Calculations on an O vacancy close to the interface of a HfO2/SiO2 gate stack on Si0.75Ge0.25(001) biaxially strained to match Si (0.7 Å into the amorphous SiO2 from interface 1, the upper (001) face of Si0.75Ge0.25 against SiO2, total charge 0, reaction: Si-Si + H2O → Si-OH + H-Si) with HSE06 hybrid DFT (remark: one path at one site in one model; not checked against measurements) yield an energy change from the isolated neutral site and gaseous H2O to the initial state of 0.04 eV, an apparent activation energy relative to the separated neutral site and gas-phase H2O of 0.71 eV and an E_FS relative to neutral site + H2O(g) of -1.43 eV.